Simulation summary

| Crystal | Symmetry | Case | measured | Functional | Remark | Result |
|---|---|---|---|---|---|---|
| monoclinic NiMnSi₂ | P2₁, No. 4 | - | - | DFT-r2SCAN | - | computed E_g 0.00 eV |
| tetragonal VNb₃Ta₄ | P4/mmm, No. 123 | - | - | DFT-r2SCAN | - | volume per atom 17.6 Å³/atom |
| tetragonal MnEuSrO₄ | I4mm, No. 107 | - | - | r2SCANh | - | volume per atom 12.8 Å³/atom |
| monoclinic Gd₄Si₃S₁₂ | P2₁/c, No. 14 | - | - | DFT-r2SCAN | - | shear elastic modulus 18 GPa; Young's modulus E 47 GPa |
| orthorhombic CuK₂AsSe₄(012) surface | Fddd, No. 70 | - | - | DFT-r2SCAN | perhaps lowered by a distortion | surface energy γ 0.19 J/m2 |
| cubic germanium telluride | - | - | GeTe (R3m): optical gap 0.5 eV | DFT-r2SCAN | - | computed E_g 0.19 eV |
| rhombohedral Pd₂Y₃(101̄1) surface | R3̄, No. 148 | slab: large | - | RPBE | - | RPBE adsorption energy of O -3.32 eV; RPBE-calculated adsorption energy E_ads for CO -2.53 eV; RPBE adsorption energy of O relative to that of CO -0.79 eV |
| orthorhombic NbTiB₂(111) surface | Amm2, No. 38 | - | - | DFT-r2SCAN | - | surface energy γ 3.04 J/m2 |
| NbCuGa | Amm2 | (302) surface | - | DFT-r2SCAN | - | surface energy γ 2.14 J/m2 |
| orthorhombic Nb₂Ni₄O₉(100) surface | Pbcn, No. 60 | - | - | r2SCAN+rVV10 | - | ionization energy 5.64 eV |
| RbLiCl2 | Cmcm | - | - | DFT-r2SCAN | - | ε_elec from r2SCAN 2.38 |
| huntite-type YGa3(BO3)4 | R32 | - | - | DFT-r2SCAN | - | shear elastic modulus 70 GPa; Young's modulus E 188 GPa |